Computed values

N on O's site next to a vacancy of Mg in MgO (Fm-3m) (charge -2, spin 1/2, about C4v symmetry, nucleus: Mg with 5 O at 2.05 to 2.18 Å and 1 N at 2.09 Å, 2.09 Å from the atom with the most spin, mean of 4 alike) was studied in r²SCAN on HSE06 geometries, where its quadrupole coupling eQVzz/h of ²⁵Mg equals -6.38 MHz and its net spin on the atom (in its Voronoi cell) equals -0.002 electrons.